First-principles data

With scalar-relativistic r²SCAN, we obtain for the isolated neutral Ti–Ni diatomic system (lowest electronic state found, head-on collision, vs. center-of-mass energy) (remark: not checked against measurements) a distance of closest approach (at 300 eV) of 0.699 Å, a distance of closest approach (at 1000 eV) of 0.512 Å and a distance of closest approach (at 3000 eV) of 0.3492 Å.